Computed values

LaCoP2 (P4/nmm)
functional: DFT-r2SCAN
log-log slope of magnetic moment versus volume: 4.99
inverse volume compressibility: 103 GPa

double perovskite LiBa₂OsO₆
functional: DFT-r2SCAN
log-log slope of magnetic moment versus volume: 0.20
inverse volume compressibility: 94.7 GPa